Mn$_{2}$B (dimanganese boride) [I4/mcm], Ag$_\text{Mn}$ defect, 1 in every 16 substituted | SevenNet-0 (machine-learned potential) | substitution energy: 4.3 eV
Ta3W4 [I4/mmm], (101) surface, 9.5 Å film | hybrid DFT (HSE06) | density of states within about 0.2 eV of the Fermi level: 0.698 states/eV per atom